HSE06 gives a Co4Cu(101) slab (I4/m, no. 87) (t_film = 8.9 Å) a calculated energy gap of 0.00 eV.
r2SCAN gives the point defect Sc_Pu in PuPd5Al2 (C2/m, no. 12) (1 of 4 replaced) a mean density of states in a window of roughly ±0.4 eV centred on E_F of 0.420 states/eV per atom, a near-E_F spin polarization of 15.23 %, a total magnetization of the cell of 4.78 μ_B and a largest atomic spin magnetic moment of 4.927 μ_B.
GAM gives a Ni4ZnAl(100) slab (C2/m, no. 12) (t_film = 11.5 Å) (remark: doubtful: it includes the strain energy of another functional's geometry) a surface energy γ of 2.18 J/m^2.
HSE06 gives In substituting for Sn in Mg6Ag5Sn (Immm) (1 in 4) (remark: doubtful) a mean density of states in a window of roughly ±0.4 eV centred on E_F of 0.228 states/eV per atom.